Computed values

methylated a-SiO$_2$ (SiOCH model) with 2.8 Si-CH$_3$ and 1.4 OH per nm², reaction O-H* + MoO2Br2 → O-MoOBr2(OH)*, 1.45 nm² cell
functional: r²SCAN+rVV10
remark: one patch of a glass that a learned potential made; the slab may have a lower form
q$_{Bader}$ of the reacting H atom at the transition state: 0.64 e
q$_{Bader}$ of the reacting Mo atom at the transition state: 2.41 e

amorphous-phase HfSiO$_4$, reaction Si-O + H2O → Si-OH + H-O of one molecule with one Si-O bond, at one 1.59 Å bond picked for a low transition state, with the attacked Si bonded to 4 O, and the leaving O to 1 Si and 1 Hf at an angle of 117° to the bond, in the product
functional: r²SCAN+rVV10
remark: a learned potential made the glass; other bonds change too; the attacked bond doesn't fully break
distance of the departing oxygen atom from the attacked silicon atom: 1.70 angstrom
Si(attacked)–O(molecule) distance: 1.88 angstrom
distance between the attacking molecule's oxygen and the transferring hydrogen: 2.21 angstrom
distance d(O–H) between the leaving and transferred atoms: 0.97 angstrom

gas-phase dissociation CF2=CFCH=CH2 → CH2CCFCF2 + H, parent molecule: 1,1,2-trifluoro-1,3-butadiene
functional: PBE0-D3(BJ)//ωB97X-D3(BJ)
remark: not checked against measurements
dissociation energy at 0 K: 4.29 eV

InGaZnO$_4$ with an amorphous structure, Ga atom (neighbours O at 1.82, 1.84, 1.86 and 1.92 Å; nearest metal Ga at 2.82 Å), defect-free, quenched sample 3
functional: r²SCAN ΔSCF
remark: not checked against measurements; a learned potential made the glass
Ga 2p core-level binding energy shift relative to the Ga average in the defect-free film: -0.27 eV

unmodified tungsten (110), ordered monolayer of the thiol C12H26S (R-SH → RS* + ½ H2, R = dodecyl), 4.72 molecules per nm², 1 per cell
functional: rev-vdW-DF2
remark: not checked against measurements
grafting energy per molecule from the vapour onto the ungrafted surface (favourable when negative): -3.35 eV
areal reaction energy ΔE/A (uncoated surface and gas as reference, ΔE < 0 favorable): -15.8 eV/nm²
bare-substrate work function: 5.07 eV

amorphous indium gallium zinc oxide with an atomic ratio of In:Ga:Zn = 1:3:2, Ga atom (bonded to 4 O at 1.81 to 1.89 Å) (the higher in coupling of 2 such), defect-free, quenched sample 7
functional: r2SCAN
remark: such values missed their lab check; a learned potential made the glass; the sign means little, as η is near 1
⁷¹Ga quadrupolar coupling constant C_Q: 14.1 MHz
EFG tensor asymmetry: 0.93

pseudomorphic Mg on clean MgO(100), 1 monolayer
functional: r²SCAN+rVV10
work function (WF): 3.00 eV
minimum interatomic distance between the first monolayer and substrate O: 2.28 angstrom
top-layer spin magnetic moment per atom (Hirshfeld, absolute value): 0.00 Bohr magnetons

bixbyite In$_2$O$_3$, substitutional Cr on the In site ($\mathrm{Cr_{In}}$), charge +1, spin 1, on the In site with 6 O at a mean 2.19 Å, about C2 symmetry, nucleus: In with 6 O at 2.13 to 2.26 Å, 3.33 Å from the atom with the most spin, mean of 2 alike
functional: HSE06
remark: the isotropic part lacks core polarization
¹¹⁵In HFC tensor principal value closest to zero: 42.9 MHz
intermediate-magnitude principal value of the ¹¹⁵In hyperfine tensor: 43.0 MHz
¹¹⁵In hyperfine A-tensor eigenvalue with the largest absolute value: 48.1 MHz

cubic ZrN [Fm-3m], neutral vacancy on the Zr sublattice ($\mathrm{V_{Zr}}$), removed Zr referred to the pure element
functional: RPBE on rescaled r²SCAN geometries
remark: not checked against measurements
defect formation energy: 2.3 eV

reaction AlCl3* → AlCl2* + Cl* on Al/Ni-terminated NiAl(110) precovered with 7.5 Cl per nm², 0.94 nm² cell
functional: optB88-vdW//rev-vdW-DF2
remark: the same calculation in rev-vdW-DF2 missed its lab check on clean surfaces' barriers; the barrier may be too high, as the path starts above the reactants' lowest state; the saddle has no imaginary mode on a rigid slab
ΔΔE_TS (covered − clean, each vs. gas phase): 1.68 eV

monocation [Ga(C$_2$H$_3$O$_2$)(OH)(H$_2$O)$_4$]⁺ in water solution, octahedral, singlet, ligand bound by 1 carboxyl O; ligand, in any protonation state: acetate
functional: ωB97M-V/SMD//B3LYP-D4 with no outer waters
Wiberg bond index between Ga and the carboxyl O of the ligand: 0.47
WBO(Ga–OH): 0.67
lowest Ga–OH2 Wiberg bond index: 0.33
largest Ga–water Wiberg bond order: 0.38

gaseous HfEt, name: ethylhafnium
functional: ωB97X-D3(BJ)
ZPE correction: 1.691 eV
lowest normal-mode frequency (harmonic): 5 cm^-1
highest harmonic vibrational frequency: 3102 cm^-1

Σ57 (445)[1-10] symmetric tilt grain boundary in CsCl-type IrAl
functional: r2SCAN
minimum Al-Al distance: 2.63 angstrom
shortest Al–Ir interatomic distance: 2.39 angstrom
minimum Ir-Ir distance: 2.53 angstrom

the gas-phase reaction cyclo[CH2CH2CH2CHCH] → cyclo[CH2CHCH2CHCH] + H
functional: a collision-limit estimate on CCSD(T)//PBE0-D3(BJ) with Lindemann falloff
remark: not checked against measurements
upper bound on the rate constant as log10(k/s⁻¹), 300 °C, 100 Pa N$_2$: -20.0

hexagonal ZrB$_2$ [P6/mmm], substitutional Co on the B site ($\mathrm{Co_{B}}$)
functional: RPBE on r²SCAN geometries
remark: not checked against measurements; may not be converged with the cell's size
heat of solution of cobalt (references: bulk Co and bulk B): 2.81 eV

neutral Rb atom interacting with a neutral Ir atom in vacuum, lowest electronic state found, classical scattering by the repulsive part of the potential, Ir striking Rb at rest, by laboratory energy
functional: scalar-relativistic r²SCAN
remark: not checked against measurements
nuclear stopping power per unit atomic number density at 325 eV: 681 eV Å²
nuclear stopping power per unit atomic number density at 975 eV: 1350 eV Å²
nuclear stopping power per unit atomic number density at 3249 eV: 2610 eV Å²
nuclear stopping power per unit atomic number density at 9747 eV: 4310 eV Å²